intermetallic ScNi₂Au in P4/mmm, neutral Au vacancy, supercell of 32 atoms; DFT-r2SCAN (remark: doubtful); density of states within about 0.4 eV of the Fermi level 0.175 states/eV per atom
intermetallic MnFeRh₄Al₂ in P4/mmm, Mg substituting for Mn, 1 in every 4 substituted; DFT-r2SCAN; density of states within about 0.4 eV of the Fermi level 0.201 states/eV per atom; spin polarisation near the Fermi level 36.84 %; net spin moment of the cell 31.39 μB; largest spin moment on one atom 3.926 μB
intermetallic Sc₄ZrRh₅ in P4/mmm; vdW-DF3-opt1; density of states within about 0.4 eV of the Fermi level 0.586 states/eV per atom
Ba3TaSn2O9 in P2/m, neutral O vacancy (site 1 of 4), 30-atom cell; DFT-HSE06; density of states within about 0.4 eV of the Fermi level 0.000 states/eV per atom